{"formula": "freestanding Hf0.5Zr0.5O2 membrane with (111) faces and 6 cation layers, derived from the polar oIII polymorph (Pca2_1)", "case": "polar axis c, Hf and Zr in alternate planes, 1×2 cell, with 2 × (OH⁻ added on the positive face and H⁺ added on the negative face), doped with 1 Si for Hf per 91 Å² cell, dopants in the outermost cation layer at the polarization's positive face", "xc": "PBEsol on r2SCAN+rVV10 geometries", "remark": "not checked against measurements; includes a lasting rearrangement of the host; sensitive to the arrangement of H", "change on doping in the vacuum-level step (polarization's positive face minus polarization's negative face) [eV]": -0.07}
{"formula": "a free-standing (111) film of 6 cation layers cut from polar orthorhombic (Pca21) ZrO2", "case": "polar axis c, with 1 × (OH⁻ added on the positive face and H⁺ added on the negative face), doped with 2 La for Zr and 1 O vacancy per 46 Å² cell, dopants in the outermost cation layer at the polarization's positive face", "xc": "r2SCAN+rVV10", "remark": "not checked against measurements; sensitive to the arrangement of H", "change on doping in the vacuum-level step (polarization's positive face minus polarization's negative face) [eV]": -1.21}